r²SCAN predicts that V_O–N complex near the a-HfO2/a-InGaZn4O7 interface (depth in a-InGaZn4O7 = 2.7 Å, relative to interface 1) (remark: one site in one model; a metastable level in HSE06; the glass itself may hold the carrier; the same calculation in HSE06 missed its lab check) has a thermodynamic transition level ε(+1/0) relative to the valence band maximum of amorphous InGaZn4O7 of 0.47 eV. HISS gives an O vacancy with added H near the interface of amorphous Al2O3 on amorphous InGaZn4O7 (6.4 Å into the amorphous InGaZn4O7 from interface 1) (remark: one site in one model; the glass itself may hold the carrier; the passivant doesn't stay bonded at the defect; includes a wider rearrangement of the stack; the same calculation in HSE06 missed its lab check) a thermodynamic transition level ε(+3/+1) relative to the valence band maximum of amorphous InGaZn4O7 of 2.52 eV.